Pd8InBi2 (space group Immm) by PBEsol+DMFT at 600 K with a fixed double counting → magnetic-ion contribution to the states at the poorer edge of the DMFT gap (0 if there is no gap or a wide band sets it) 0.00 %
Co4 Pt3 Rh1 (space group R-3m, #166) by r2SCAN+DMFT at 600 K with a fixed double counting → magnetic-ion contribution to the states at the poorer edge of the DMFT gap (0 if there is no gap or a wide band sets it) 0.00 %
Heusler Co2ZnGe, double counting: fixed, bands: pbesol, kelvin: 600 by PBEsol+DMFT at 600 K with a fixed double counting → magnetic-ion contribution to the states at the poorer edge of the DMFT gap (0 if there is no gap or a wide band sets it) 0.00 %
Cu2 O4 Si1 (space group I4_1/amd, #141), double counting: following, bands: pbesol, kelvin: 600 by PBEsol+DMFT at 600 K → magnetic-ion contribution to the states at the poorer edge of the DMFT gap (0 if there is no gap or a wide band sets it) 39 %
ScHf5Nb2Mn11 (space group Pm), double counting: fixed, bands: r2scan, kelvin: 600 by r2SCAN+DMFT at 600 K with a fixed double counting → magnetic-ion contribution to the states at the poorer edge of the DMFT gap (0 if there is no gap or a wide band sets it) 0.00 %
Co1 Rh3 Sr6 (space group P6_3/mcm, #193), double counting: fixed, bands: pbesol, kelvin: 600 by PBEsol+DMFT at 600 K with a fixed double counting → magnetic-ion contribution to the states at the poorer edge of the DMFT gap (0 if there is no gap or a wide band sets it) 0.00 %
Fe4 Hf1 P2 (space group P4_2/mnm, #136), double counting: fixed, bands: r2scan, kelvin: 600 by r2SCAN+DMFT at 600 K with a fixed double counting → magnetic-ion contribution to the states at the poorer edge of the DMFT gap (0 if there is no gap or a wide band sets it) 0.00 %
NaSrNbVO6 (space group P21) by PBEsol+DMFT at 600 K → magnetic-ion contribution to the states at the poorer edge of the DMFT gap (0 if there is no gap or a wide band sets it) 75 %